DFT results

formula & space group & case & functional & atomic volume [A^3/atom] \\
\hline
Hg4MgSeTe4 & I-4 & -0.75% uniaxial strain along [110] & LDA & 32.5 \\